First-principles data

compound, symmetry, system, theory, surface energy per unit area [J/m2]
rhombohedral Na₂TiTeO₆, R3̄, "(112̄0) surface, 8.1 Å thin film", DFT (PBEsol), 1.08